cubic InPd3 (Pm-3m), -1% [001] uniaxial strain; DFT (PBEsol); volume 15.6 A^3/atom